{"compound": "monoclinic HfO2", "system": "substitutional S on the O site (S_O), O site, CN = 3 (Hf), d_avg = 2.08 Å, M = 0 μB (q = +6), 1 μB (q = +5), metastable at q = +5", "method": "hybrid DFT (HSE06)", "remark": "it has rearranged away from the named sites; the same atoms are lower as another defect; one charge is never the lowest (negative U); an unsure charge correction; the host also self-traps holes; such energies were too low in their lab check", "vertical PL energy, valence band hole captured by the defect at q = +5 [eV]": 0.12, "vertical optical transition energy for hole ionization at q = +6 [eV]": 4.45}
{"compound": "wurtzite GaN", "system": "vacancy–Sc defect pair (Vac_N–Sc_Ga), net magnetization 1 μB (q = +2), 0 μB (q = +1)", "method": "HISS", "remark": "such values missed their lab check", "vertical luminescence energy for conduction-band electron capture, initial defect charge +2 [eV]": 2.27, "vertical optical transition energy for hole ionization at q = +2 [eV]": 1.79}
{"compound": "β-Si3N4", "system": "vacancy–Si defect pair (Vac_N–Si_N), N sites: CN = 3 to Si, d_avg = 1.73 Å, and CN = 3 to Si, d_avg = 1.74 Å, M = 0 μB (q = +2), 1 μB (q = +1), metastable at q = +2", "method": "DD-r²SCAN", "remark": "such values missed their lab check", "vertical luminescence energy for conduction-band electron capture, initial defect charge +2 [eV]": 3.83, "optical ionization energy (vertical) for electron detrapping from charge +1 [eV]": 6.05, "vertical PL energy, valence band hole captured by the defect at q = +1 [eV]": 0.90, "vertical optical transition energy for hole ionization at q = +2 [eV]": 3.12}
{"compound": "diamond cubic Si", "space_group": "Fd-3m", "system": "Sn on Si's site next to a vacancy of Si, net spin 2 μB at charge 0 and 1 μB at charge -1", "method": "hybrid DFT (HSE06)", "remark": "it has rearranged away from the named sites; the spin is unsure; such energies were too low in their lab check", "vertical luminescence energy for conduction-band electron capture, initial defect charge 0 [eV]": 0.40, "optical ionization energy (vertical) for electron detrapping from charge -1 [eV]": 0.50, "vertical PL energy, valence band hole captured by the defect at q = -1 [eV]": 0.64, "vertical optical transition energy for hole ionization at q = 0 [eV]": 0.74}
{"compound": "4H-SiC", "system": "substitutional Cl on the C site (Cl_C), at the h site of C, total magnetic moment 0 μ_B for q = +3 and 1 μ_B for q = +2, metastable configuration for q = +3", "method": "DD-r²SCAN", "remark": "such values missed their lab check", "vertical luminescence energy for conduction-band electron capture, initial defect charge +3 [eV]": 1.18, "optical ionization energy (vertical) for electron detrapping from charge +2 [eV]": 2.33, "vertical PL energy, valence band hole captured by the defect at q = +2 [eV]": 1.18, "vertical optical transition energy for hole ionization at q = +3 [eV]": 2.32}
{"compound": "α-quartz SiO2", "space_group": "P3221", "system": "interstitial F next to interstitial H, net spin 1 μB at charge +1 and 0 μB at charge 0, in a metastable form at charge 0", "method": "DFT (r2SCAN)", "remark": "one charge would lose its carrier to a band; such energies were too low in their lab check", "vertical luminescence energy for conduction-band electron capture, initial defect charge +1 [eV]": 5.06, "vertical optical transition energy for hole ionization at q = +1 [eV]": 1.55}